Calculated properties

formula & system & theory & remark & result \\
\hline
rhombohedral perovskite lanthanum aluminum oxide & Co atom occupying an Al lattice site (Co_Al), net magnetization 3 μB (q = -1), 2 μB (q = -2) & DD-r2SCAN + one-dimensional multiphonon theory with HSE06 coupling & a lower electronic state was found; depends on where the coupling is taken; such values missed their lab check badly, and real capture can be far faster & direct multiphonon electron capture cross-section at 300 K, charge state -1 8.8e-20 cm² \\
bare Si(100), with buckled dimers (p(2×2)) & band of the umbrella of CH3 bonded to N (mixed with the antisymmetric deformation of CH3 bonded to N; 6 modes per cell) at the reacting site after the step HfCp(NMe2)3 → Hf(C5H5)(NMe2)2* + NMe2*, 1.2 nm² cell & PBEsol & the product may have lower forms & intensity-weighted band center in the harmonic approximation 1347 cm^-1 \\
amorphous oxide of Ga and Zn in the atomic ratio 1:2 & Zn atom (bonded to 4 O at 1.94 to 2.06 Å), defect-free, melt-quenched sample 3 & r2SCAN & such values missed their lab check; a learned potential made the glass & ⁶⁷Zn quadrupolar coupling constant C_Q 18.0 MHz; asymmetry parameter of the nuclear quadrupole interaction 0.41 \\
ZrCp(NMe2)3 adsorbed on bare GaN(10-10) & non-dissociative adsorption, θ = 0.55 nm⁻² & rev-vdW-DF2//r2SCAN+rVV10 & not checked against measurements; partly dissociated, with a bond stretched by over 18% & adsorption energy (negative if bound) -3.26 eV \\
reaction Rh(EtCp)(chd)* → Rh(chd)* + (EtCp)* on Rh(211) & chd: 1,3-cyclohexadiene & harmonic transition-state theory on RPBE//rev-vdW-DF2 & an adsorbate's ring lies on the surface, and has nearly left its metal; DFT didn't follow the whole path; the saddle is mainly another motion than the bond's breaking & decadic logarithm of the forward rate coefficient in s⁻¹ at 200 °C 12.6; decadic logarithm of the forward rate coefficient in s⁻¹ at 300 °C 12.7; decadic logarithm of the forward rate coefficient in s⁻¹ at 400 °C 12.8 \\
aluminum-doped tetragonal ZrO₂ (space group P42/nmc) with Al on 12.5% of its cation sites and compensating vacancies on 3.12% of its O sites & epitaxially strained to the (001) plane of the polar phase at -2% biaxial strain, in its own lowest-energy orientation, single Zr₂₈Al₄O₆₂ SQS & r2SCAN+rVV10 & the tetragonal cell is distorted, and is tetragonal only on average & mean Bader net atomic charge on aluminum 2.58 e; mean Bader net atomic charge on zirconium 2.69 e; mean Bader net atomic charge on oxygen -1.38 e \\
otherwise H-covered Ge(110) & reaction Ga(CH3)2* + H* → GaCH3* + CH4(g) (elimination from an adsorbed fragment; the group's CH3 leaves with the other site's H) at two bonded surface atoms (Ge-Ga(CH3)2 and Ge-H), 1.36 nm² cell & transition-state theory on RPBE//r2SCAN+rVV10 & not checked against measurements & log10 of the rate constant in s⁻¹ at 300 °C -1.8; log10 of the rate constant in s⁻¹ at 400 °C 0.4; log10 of the rate constant in s⁻¹ at 500 °C 2.0 \\
Ag_i in amorphous Ru₄₆W₂₈N₂₆ & optimized from starting points in the largest free-volume pockets, avg. over sites & RPBE on r2SCAN geometries & the same calculation in r2SCAN missed its lab check; a learned potential made the glass; the glass settled further at some sites; single hops understate the barrier to diffusion & lowest single-hop migration barrier 1.91 eV; saddle-point solution energy of the lowest-barrier hop vs. bulk Ag 3.21 eV \\